PET-OMat-S (machine-learned potential) run on CoRhCaP2 in I-4m2, +0.75% biaxial strain in the (100) plane finished: strain-induced change in total energy = 1.144 meV atom⁻¹, mean in-plane normal stress in the tension-positive convention = 1.539 GPa
r2SCAN0 run on ordered GaTe0.5Se0.5 in P-6m2 (remark: doubtful: it includes the strain energy of another functional's geometry) finished: energy relative to the P63mc ordering = -0.023 meV atom⁻¹
GGA-PBEsol run on Ti5Cd3 in Cmmm, on the lattice of Ti5In3 finished: mean nearest-neighbour (NN) spacing = 2.891 Å, average of the 12 shortest interatomic distances from the Cd site = 2.951 Å
GGA-PBEsol run on AgPd2La2 in Cmmm finished: mean atomic volume = 24 Å3/atom